DFT results

MS1 gives AsAuC$_2$Ti$_4$ (space group P-6m2) a calculated band gap E$_g$ of 0.0 eV.
PBEsol gives tetragonal BaTiO3 (space group P4mm) a calculated band gap E$_g$ of 1.8 eV. In the lab, BaTiO3 (P4mm) shows a band gap of 3.2 eV (undoped).